First-principles data

- monoclinic Cs2Rb4OTe2 [C2/m, monoclinic]: r²SCANh (remark: doubtful: it includes the strain energy of another functional's geometry) energy relative to the composition-weighted average of Cs6OTe2 and Rb6OTe2 in their P-3m1 forms 6.275 meV per atom